DFT results

crystal; space group; case; theory; IP [eV]
Tl₂CdGeTe₄(100) slab; I4̄2m, tetragonal; 2 Te termination above Tl₂CdGe, from the bulk band edges; r2SCAN+rVV10; 5.27